Calculated properties

Within PBEsol, a 2D sheet of SiPH<sub>6</sub>F is found to have a mean electron mass of 0.48 m_e.
Within PET-OMat-S (machine-learned potential), Co<sub>3</sub>Fe<sub>4</sub>Mn [Pm] is found to have a bulk modulus of 158 GPa.